Computed values

Formula; Symmetry; System; Functional; Remark; Result
MoBr2* → MoBr* + Br* on O-precovered, Si-terminated tetragonal MoSi2(112) (12.1 O/nm²); -; lateral cell area: 1.24 nm²; harmonic transition-state theory on optB88-vdW//rev-vdW-DF2; "the same calculation in rev-vdW-DF2 missed its lab check on clean surfaces' barriers; the surface itself rearranges; the layer rearranges into a higher form than its reference, and a lower one may exist; the layer has a lower arrangement that the search missed; the saddle has no imaginary mode on a rigid slab; may include a further rebuilding of the surface; the products may have a lower form, or attract"; log₁₀(k_−1/s⁻¹), reverse step, per site with θ = 1 for each reacting adsorbate, T = 300 °C 7.6
monoclinic HfO2; P2_1/c, monoclinic; interstitial hydrogen atom, minimum-energy configuration at every charge state; HSE; not checked against measurements; "ΔE_f (q = -1, E_F = E_VBM) at a hydrostatic volume change ΔV/V_0 = -1.5% 74 meV; ΔE_f (q = -1, E_F = E_VBM) at a hydrostatic volume change ΔV/V_0 = +1.5% -50 meV; change in defect formation energy at +2% biaxial strain in the (001) plane for charge state -1, with the Fermi level at the VBM -175 meV; formation energy change ΔE_form at the VBM for defect charge -1 (uniaxial stress ∥ [100], -1% strain) 85 meV; formation energy change ΔE_form at the VBM for defect charge -1 (uniaxial stress ∥ [100], +1% strain) -81 meV"
Hf(NEt2)4 adsorbed on bare W(110); -; intact molecule, surface coverage 0.67 nm^-2; rev-vdW-DF2; -; shortest N(adsorbate)-W(surface) bond length 2.29 Å
gaseous SiF2(NEtMe)⁺; -; singlet, cation of: (ethylmethylamido)difluorosilicon; ωB97X-D3(BJ); -; "Hirshfeld charge on Si 0.88 e; per-atom F Hirshfeld charge -0.10 e; q_Hirshfeld(NEtMe) 0.31 e"
Ge; Fd-3m, cubic; gallium on a germanium site at a coherent twin boundary (CTB) on (111), defect charge 0, associated charge carrier included, high-doping limit; HSE06 on r2SCAN geometries (VASP); "not checked against measurements; the cell has little or no gap"; "ΔE_seg (site adjacent to the fault plane, nearest position, negative = segregation favored) -0.008 eV; ΔE_seg (most favorable site near the fault, negative = segregation favored) -0.004 eV"
α-cristobalite SiO2(101) with 4.9 single silanols per nm²; -; "C atom (in C9H24N3Zr; bonded to 3 H and N; 3.3 Å above the adsorbate-free surface's top heavy atom) of the adsorbed product of the step O-H* + Zr(NEtMe)4 → O-Zr(NEtMe)3* + HNEtMe, coverage 0.61 per nm²"; HSE06 ΔSCF on r2SCAN+rVV10 geometries; "its lab check passed, but had no case like this; the product may have lower forms"; C 1s binding energy (referenced to the vacuum level of the adsorbate-free surface, calibrated to one measured line) 291.07 eV
clean Al(111); -; "C atom (bonded to 3 H and C; one of 2 alike) of intact adsorbed acetylacetone (enol), surface concentration Γ = 0.91 nm⁻²"; PBEsol ΔSCF on r2SCAN+rVV10 geometries; "its lab check passed, but had no case like this; the hole is probably overscreened in this small cell"; C 1s BE (vs. E_F, one-point calibration to experiment) 285.25 eV
gaseous NiCpF; -; name: (cyclopentadienyl)fluoronickel; ωB97X-D3(BJ); -; "Ni–C distance (center to ligand) 2.147 Å; R_Ni–F 1.766 Å; ∠Cp–Ni–F 180 deg"